Q: What does DFT-HSE06 give for the Ba1 Cs2 S4 Sn2(010) surface (space group C2/m, no. 12) (t<sub>film</sub> = 4.1 Å)?
A: The average nearest-neighbor distance is 2.671 angstrom, the height difference between the highest and lowest nuclei in the film is 3.678 angstrom and the minimum nearest-neighbour distance is 2.397 angstrom.

Task: estimate the DFT-r2SCAN result for the Bi1 C2 Y4 Zn1(11-20) surface (space group P-6m2, no. 187) (t<sub>film</sub> = 5.4 Å).
Answer: average nearest-neighbor distance 2.463 angstrom, height difference between the highest and lowest nuclei in the film 4.328 angstrom and minimum nearest-neighbour distance 2.245 angstrom

Q: What does HSE06+D3 give for a free-standing 2D crystal of S7 Se3 Sn3 Zr2 (space group Cm, no. 8) (1L nanosheet)?
A: The average nearest-neighbor distance is 2.572 angstrom, the thickness excluding van der Waals radii is 3.314 angstrom, the lattice constant a is 3.697 angstrom and the b-axis lattice constant is 32.09 angstrom.

Task: estimate the DFT-PBEsol result for the Co1 Cu2 Pt1(110) surface (space group P4mm, no. 99) (t<sub>film</sub> = 7.5 Å).
Answer: average nearest-neighbor distance 2.443 angstrom, height difference between the highest and lowest nuclei in the film 5.726 angstrom and minimum nearest-neighbour distance 2.404 angstrom

Task: estimate the DFT-r2SCAN result for the C2 Ta1 V1(100) surface (space group C2/m, no. 12) (t<sub>film</sub> = 19.4 Å).
Answer: average nearest-neighbor distance 2.088 angstrom, height difference between the highest and lowest nuclei in the film 17.46 angstrom and minimum nearest-neighbour distance 1.943 angstrom

Q: What does DFT-PBEsol give for the F1 Se2 Sr1 Y1(100) surface (space group P4/nmm, no. 129) (t<sub>film</sub> = 8.1 Å)?
A: The average nearest-neighbor distance is 2.561 angstrom, the height difference between the highest and lowest nuclei in the film is 6.529 angstrom and the minimum nearest-neighbour distance is 2.306 angstrom.

Task: estimate the DFT-r2SCAN result for the Nb1 Sn1 Ti2(110) surface (space group Cmcm, no. 63) (t<sub>film</sub> = 10.4 Å).
Answer: average nearest-neighbor distance 2.743 angstrom, height difference between the highest and lowest nuclei in the film 8.969 angstrom and minimum nearest-neighbour distance 2.666 angstrom

Task: estimate the DFT-PBEsol result for the (110) surface of Zr2FeIn (space group P4/mmm) (11.1 Å film).
Answer: average nearest-neighbor distance 2.733 angstrom, height difference between the highest and lowest nuclei in the film 9.107 angstrom and minimum nearest-neighbour distance 2.495 angstrom

Task: estimate the DFT-HSE06 result for the Ga2 O7 Ti2(010) surface (space group P2<sub>1</sub>/c, no. 14) (t<sub>film</sub> = 14.7 Å).
Answer: average nearest-neighbor distance 1.809 angstrom, height difference between the highest and lowest nuclei in the film 13.85 angstrom and minimum nearest-neighbour distance 1.712 angstrom

Q: What does DFT-HSE06 give for the N3 W1 Y1(001) surface (space group Cmcm, no. 63) (t<sub>film</sub> = 6.0 Å)?
A: The average nearest-neighbor distance is 1.900 angstrom, the height difference between the highest and lowest nuclei in the film is 5.386 angstrom and the minimum nearest-neighbour distance is 1.738 angstrom.

Task: estimate the DFT-r2SCAN result for the (010) surface of FrRbCu2Te2 (space group Cm) (6.5 Å film).
Answer: average nearest-neighbor distance 2.774 angstrom, height difference between the highest and lowest nuclei in the film 4.898 angstrom and minimum nearest-neighbour distance 2.448 angstrom

Q: What does DFT-r2SCAN give for the Ca2 Mg1 Pd2(100) surface (space group Immm, no. 71) (t<sub>film</sub> = 6.5 Å)?
A: The average nearest-neighbor distance is 2.752 angstrom, the height difference between the highest and lowest nuclei in the film is 4.367 angstrom and the minimum nearest-neighbour distance is 2.566 angstrom.